DFT results

MS1 gives B2AsP (P-4m2) an enthalpy of mixing ΔH_mix from the F-43m end members BP and BAs of 16.50 meV/atom.